DFT results

Li2OsCl6 (space group R-3), sheet, 2 layers by DFT-HSE06 → maximum local spin moment 1.423 Bohr magnetons
BaRuPtO6 (space group P312, no. 149), (11-20) face, 7.9 Å film by DFT-r2SCAN → maximum local spin moment 0.870 Bohr magnetons
sinoite (Si2N2O), W dopant on a Si site, 1 in 24 by DFT-r2SCAN (remark: doubtful: two programs disagree under PBEsol) → maximum local spin moment 0.880 Bohr magnetons
ScVO3 (space group Pnma), (001) surface, 10.0 Å film by DFT-r2SCAN → maximum local spin moment 1.591 Bohr magnetons
VMo2CrO6 (space group R3, no. 146) by r2SCAN-L (remark: doubtful) → maximum local spin moment 1.900 Bohr magnetons
TaMn4Al3 (space group P4/mmm, no. 123), (110) face, 6.3 Å film by HISS → maximum local spin moment 4.213 Bohr magnetons
FrRuF6 (space group R-3m, no. 166), (11-20) face, 12.2 Å film by HISS → maximum local spin moment 1.977 Bohr magnetons
K2CuO2, film with its surfaces parallel to the (110) planes, about 11 Å thick (on the ordered crystal's own axes) by DFT-r2SCAN → maximum local spin moment 0.437 Bohr magnetons
Sr2PbO4-type Mn2GeO4, (010) face, 4.6 Å film by DFT-PBEsol (remark: not the ground state; doubtful: the result may have an error that comes from the set-up or the analysis) → maximum local spin moment 3.782 Bohr magnetons
V2OF4 (space group C2/c, no. 15) by vdW-DF2 → maximum local spin moment 1.911 Bohr magnetons
BiNiF6 (space group R-3, no. 148), Cd dopant on a Ni site, 1 in 4 by HSEsol (remark: doubtful: the cells may differ in a second way, such as a distortion that only some of them made, so their differences needn't come from the stated change) → maximum local spin moment 0.891 Bohr magnetons
La3Y2LuO9 (space group P3m1), N substituting for O (next to 2 La, 1 Lu and 1 Y), 11.1% N by TASK (remark: doubtful: differences from other cells or methods may come from unequal k-meshes, smearings or other settings) → maximum local spin moment 0.599 Bohr magnetons